{"compound": "the aqueous cleavage of the In-O bond of In(OH)2(H2O)-OIn(OH)2(H2O) (a cluster model of In2O3) by H3PO4", "system": "3 further explicit waters, etchant at 1 mol/L, a path on which the metal first binds the new group", "method": "PBE0-D3(BJ)/SMD//B3LYP-D4", "remark": "this method missed its lab check; the change with temperature is unreliable; the metal has fewer neighbors than in many solids, so may react far more easily than its film; the metal may hold too few waters; ωB97M-V's barriers on metals are below measured ones; forms with a further bridge, which can be much lower, were left out", "log10 of the per-bond transition state theory rate in s⁻¹ at 80 °C in 1 M etchant": 5.9, "log10 of the per-bond transition state theory rate in s⁻¹ at 160 °C in 1 M etchant": 7.2}
{"compound": "Si-C bond oxidation of the low-k SiCOH model cluster Si(OH)F2-CH3 by aqueous H2O2/F⁻", "system": "1 mol dm⁻³ preassociated etchant, 3 further water molecules treated explicitly, oxidation in more than one elementary step", "method": "ωB97M-V/C-PCM//B3LYP-D4", "remark": "this method missed its lab check; the change with temperature is unreliable; probably too high, as this functional overestimates saddles with a long O-O bond", "base-10 logarithm of the per-bond Eyring rate in s⁻¹ at 80 °C and a pre-associated etchant concentration of 1 mol L⁻¹": -7.7}
{"compound": "cleavage of the Si(OH)-Si back bond (the Si-Si bond) by aqueous HF2⁻ and NH4⁺ at a corner of a ten-atom Si cluster capped with H, representing a Si(111) face", "system": "3 more waters included explicitly, 1 mol dm⁻³ etchant with its components already associated, proceeds associatively", "method": "LC-ωPBE-D3(BJ)/SMD//B3LYP-D4", "remark": "this method missed its lab check; the change with temperature is unreliable", "base-10 logarithm of the per-bond Eyring rate in s⁻¹ at 80 °C and a pre-associated etchant concentration of 1 mol L⁻¹": -2.8}
{"compound": "hydrolysis of the Si–O bond in Si(OH)3-OAl(OH)2(H2O) (aluminum silicate cluster model) by water in aqueous solution", "system": "associative pathway in pure water, 3 extra explicit H2O", "method": "LC-ωPBE-D3(BJ)/SMD//B3LYP-D4", "remark": "this method missed its lab check; the metal has fewer neighbors than in many solids, so may react far more easily than its film; the metal may hold too few waters; forms with a further bridge, which can be much lower, were left out", "log₁₀(k_TST/s⁻¹) per bond (pure H₂O, 25 °C)": -0.2}
{"compound": "aqueous cleavage of the Si-C bond of SiF3-CH2SiH3 (a cluster model of SiC or SiCO) by water (helped by NH3)", "system": "3 additional explicit H₂O, etchant at 1 mol L⁻¹, associative reaction path", "method": "LC-ωPBE-D3(BJ)/SMD//B3LYP-D4", "remark": "this method missed its lab check; the change with temperature is unreliable", "log10 of the per-bond transition state theory rate in s⁻¹ at 80 °C in 1 M etchant": -7.2}
{"compound": "the aqueous cleavage of the Si-H bond of SiH2(SiH3)-H (a cluster model of silicon) by F⁻ with NH4⁺", "system": "3 further explicit waters, etchant at 1 mol/L, its parts already together, associative path", "method": "r²SCAN-D4/SMD//B3LYP-D4", "remark": "this method missed its lab check; the change with temperature is unreliable", "base-10 logarithm of the per-bond Eyring rate in s⁻¹ at 80 °C and a pre-associated etchant concentration of 1 mol L⁻¹": -0.1}
{"compound": "Si-N bond breaking by H2O, with assistance from H3PO4, in the water-solvated SiF3-N(CH3)2 cluster model of SiCN", "system": "3 additional explicit H₂O, etchant at 1 mol L⁻¹, associative reaction path", "method": "r²SCAN-D4/SMD//B3LYP-D4", "remark": "this method missed its lab check; the change with temperature is unreliable; rough, as its top isn't a saddle; ωB97M-V's Si-N barriers are far below those from measured etch rates", "log10 of the per-bond transition state theory rate in s⁻¹ at 80 °C in 1 M etchant": 4.2, "log10 of the per-bond transition state theory rate in s⁻¹ at 160 °C in 1 M etchant": 6.0}
{"compound": "aqueous scission of the silicon–nitrogen bond in Si(CH3)2(NH2)-NHSiH3 (a molecular model for SiCN) by H3PO4 in the presence of H3O⁺", "system": "3 more waters included explicitly, 1 mol dm⁻³ etchant with its components already associated, proceeds associatively", "method": "ωB97M-V/C-PCM//B3LYP-D4", "remark": "this method missed its lab check; the change with temperature is unreliable; the vibrations don't confirm a saddle; ωB97M-V's Si-N barriers are far below those from measured etch rates", "base-10 logarithm of the per-bond Eyring rate in s⁻¹ at 80 °C and a pre-associated etchant concentration of 1 mol L⁻¹": 9.2, "base-10 logarithm of the per-bond Eyring rate in s⁻¹ at 160 °C and a pre-associated etchant concentration of 1 mol L⁻¹": 9.8}
{"compound": "cleavage of the Cd–Se bond by HBr in water for the Cd(OH)(H2O)2-SeH cluster model of CdSe", "system": "extra explicit H2O: 3, etchant: 1 mol/L, preassociated, pathway: metal binds incoming ligand first", "method": "r²SCAN-D4/SMD//B3LYP-D4", "remark": "this method missed its lab check; the change with temperature is unreliable; the metal has fewer neighbors than in many solids, so may react far more easily than its film; the metal may hold too few waters; ωB97M-V's barriers on metals are below measured ones", "base-10 logarithm of the per-bond Eyring rate in s⁻¹ at 80 °C and a pre-associated etchant concentration of 1 mol L⁻¹": 5.4}
{"compound": "the aqueous cleavage of the Si-Si bond of SiH2-SiH2 in the ring SiH2(SiH2)4 (a cluster model of amorphous silicon) by water", "system": "3 further explicit waters, in pure water, direct path with no adduct", "method": "ωB97M-V/C-PCM//B3LYP-D4", "remark": "this method missed its lab check; the change with temperature is unreliable", "log₁₀(k_TST/s⁻¹) per bond (pure H₂O, 80 °C)": -7.5, "log₁₀(k_TST/s⁻¹) per bond (pure H₂O, 160 °C)": -5.3}
{"compound": "aqueous-phase scission of the indium–oxygen bond in InCl2(H2O)-OIn(OH)2(H2O) (a molecular model for In2O3) by H2O2 (whose oxygen–oxygen bond stays intact)", "system": "3 additional explicit water molecules, 1 M etchant, pathway in which the metal first binds the incoming group", "method": "PBE0-D3(BJ)/SMD//B3LYP-D4", "remark": "this method missed its lab check; the change with temperature is unreliable; the metal has fewer neighbors than in many solids, so may react far more easily than its film; the metal may hold too few waters; ωB97M-V's barriers on metals are below measured ones; forms with a further bridge, which can be much lower, were left out", "log10 of the per-bond transition state theory rate in s⁻¹ at 80 °C in 1 M etchant": 7.9}
{"compound": "aqueous cleavage of the In-O bond of In(OH)2(H2O)-OSn(OH)3 (a cluster model of an oxide of In, Ga, Zn or Sn, such as IGZO or ITO) by F⁻", "system": "3 additional explicit water molecules, 1 M etchant, pathway in which the metal first binds the incoming group", "method": "PBE0-D3(BJ)/SMD//B3LYP-D4", "remark": "this method missed its lab check; the change with temperature is unreliable; the metal has fewer neighbors than in many solids, so may react far more easily than its film; the metal may hold too few waters; ωB97M-V's barriers on metals are below measured ones; forms with a further bridge, which can be much lower, were left out", "log10 of the per-bond transition state theory rate in s⁻¹ at 80 °C in 1 M etchant": 7.4}
{"compound": "cleavage of the Y–O bond by HF in water for the Y(OH)2(H2O)-OY(OH)2(H2O) cluster model of Y2O3", "system": "3 additional explicit water molecules, 1 M etchant, pathway in which the metal first binds the incoming group", "method": "ωB97M-V/SMD//B3LYP-D4", "remark": "this method missed its lab check; the metal has fewer neighbors than in many solids, so may react far more easily than its film; the metal may hold too few waters; ωB97M-V's barriers on metals are below measured ones; forms with a further bridge, which can be much lower, were left out", "log10 of the per-bond transition state theory rate in s⁻¹ at 25 °C in 1 M etchant": 5.1}
{"compound": "OH⁻ attack on the Si-Si bond of Si(NH2)3-SiH3 in water (cluster model of silicon-rich silicon nitride)", "system": "3 additional explicit H₂O, etchant at 1 mol L⁻¹, associative reaction path", "method": "LC-ωPBE-D3(BJ)/SMD//B3LYP-D4", "remark": "this method missed its lab check; the change with temperature is unreliable", "log10 of the per-bond transition state theory rate in s⁻¹ at 80 °C in 1 M etchant": 1.4}
{"compound": "Si–N bond rupture upon HF attack on the silicon nitride model compound Si(NHSiH3)2(NH2)-NHSiH3 in aqueous media", "system": "3 additional explicit H₂O, etchant at 1 mol L⁻¹, associative reaction path", "method": "r²SCAN-D4/SMD//B3LYP-D4", "remark": "this method missed its lab check; the change with temperature is unreliable; probably overstates the barrier, as another protonated group would leave first; ωB97M-V's Si-N barriers are far below those from measured etch rates", "log10 of the per-bond transition state theory rate in s⁻¹ at 80 °C in 1 M etchant": 3.2}
{"compound": "wet chemical oxidation of the In-P bond in InP (cluster model In(OH)2(H2O)-PH2) by aqueous H2O2", "system": "etchant conc. 1 M, multistep oxidation, 0 extra explicit H2O", "method": "DLPNO-CCSD(T)/CBS//B3LYP-D4 plus ωB97M-V/SMD solvation", "remark": "this method missed its lab check; the change with temperature is unreliable; B3LYP-D4 and ωB97M-V disagree, so the saddle may be misplaced; the metal has fewer neighbors than in many solids, so may react far more easily than its film; the metal may hold too few waters; ωB97M-V's barriers on metals are below measured ones", "log10 of the per-bond transition state theory rate in s⁻¹ at 80 °C in 1 M etchant": -5.3}